Formula, Space group, System, Theory, Remark, Result
aqueous complexation reaction [Rh(H2O)6]³⁺ + CH2N5⁻ = [Rh(CH3N5)(OH)(H2O)4]²⁺ + H2O, -, "ligand, in any protonation state: 5-aminotetrazolate", r2SCAN-D4/SMD//B3LYP-D4 with no outer waters, the same calculation in ωB97M-V/SMD missed its lab check; the method's mean absolute error on like measurements is 10.1 log units, log10 of the complex formation constant at 25 °C 24.6
monoclinic ZrO2, P21/c, "C on O's site next to Ge on Zr's site, in its lowest form at each charge", hybrid DFT (HSE06), not checked against measurements, (2+/4+) charge transition level above the VBM 2.56 eV; ∂(ε(+4/+2) − E_VBM)/∂P -4 meV/GPa; pressure derivative of the (+4/+2) level depth below the conduction-band minimum 0 meV/GPa